Calculated properties

Cd3Y3Au2Ag (space group P-62m) was studied in HSE06, where its heat of formation equals -0.63 eV atom⁻¹. Within PET-OMat-S (machine-learned potential), Zr4Ta4Rh (space group I4/mmm) is found to have a heat of formation of 0.03 eV atom⁻¹.